At the DFT-LDA level, a (10-10) film of Pd (about 9 Å thick, with Rh for the outermost Pd) shows a work function φ of 5.68 eV.

According to WC, Sb(Ti) in a sheet of TiSe2 (titanium(IV) selenide) (+3% in-plane biaxial strain, 8.33% Sb doping) has a work function φ of 5.47 eV.

According to GGA-PBEsol, the (010) surface of CoPW in Pnma (5.6 Å thin film) has a work function φ of 4.95 eV.

According to GGA-PBE, As substituting for Se (6-fold site) in a sheet of Sb4SSe2Te3 (1 in 4) (remark: doubtful) has a work function φ of 5.11 eV.

According to GGA-PBEsol, the (010) surface of BeVMn in Ama2 (3.9 Å film) has a work function φ of 4.16 eV.

According to r²SCAN+rVV10, the (110) surface of Ge2Si2TiZr in F222 (6.5 Å thin film) has a work function φ of 4.39 eV.

At the GGA-PBE level, As substituting for Se in a sheet of WSeTe (1 in 12) (remark: doubtful) shows a work function φ of 5.09 eV.

At the GGA-PBEsol level, the (010) surface of Nb2W3 in Fmmm (4.5 Å film) shows a work function φ of 4.63 eV.

According to GGA-PBE, a (11-20) thin film of CSTa2 (thickness ≈ 8 Å, indices referred to the ordered cell, B substituted for the outermost C) has a work function φ of 4.35 eV.

According to GGA-PBE, the (100) surface of Ni2AlBi in Pmn21 (7.9 Å film) has a work function φ of 4.25 eV.

According to GGA-PBEsol, the (11-20) surface of SrLa in P-6m2 (9.6 Å film) has a work function φ of 2.64 eV.

At the DFT-LDA level, a nanosheet of BrNNb in P3m1 (3-layer stack) (remark: doubtful) shows a work function φ of 4.97 eV.